Computed values

r²SCAN gives SmGa (Cmcm) a unscreened plasma energy of free electrons of 3.00 eV, a least unscreened plasma energy over polarisations of 2.51 eV, a lowest plasmon of 13.15 eV, a sunlight absorbed by an opaque piece of 52 %, a daylight through a 10 nm film of 35 % and a width of hyperbolic range of 0.00 eV.
r²SCAN gives Y5Cu2Au3Al15 (I4mm) a unscreened plasma energy of free electrons of 4.16 eV, a least unscreened plasma energy over polarisations of 3.04 eV, a lowest plasmon of 14.11 eV, a plasmonic quality −ε1/ε2 at 633 nm of 0.03, a sunlight absorbed by an opaque piece of 40 % and a daylight through a 10 nm film of 18 %.